- aminated m-HfO2(001) (3.8 μ-NH2 nm⁻², 3.8 μ-OH nm⁻²), surface O atom (bonded to 2 Hf, and to Mo of the adsorbate; 0.1 Å below the adsorbate-free surface's top heavy atom) beside intact adsorbed MoF6, surface coverage 0.95 nm⁻²: PBEsol ΔSCF on r2SCAN+rVV10 geometries (remark: its lab check passed, but had no case like this; the surface is metastable, as it has a lower form; at best metastable, as a reacted form is lower; less sure, as electrons probably drifted into a level that the hole pulls down) BE(O 1s) relative to E_vac of the surface prior to adsorption (single-line experimental calibration) 536.03 eV, XPS chemical shift of O 1s from the substrate component 1.21 eV